NbMoNi₆ [Pmm2, no. 25], 1/1 SL by PBE → mean distance from Mo to its 12 nearest neighbours 2.574 Å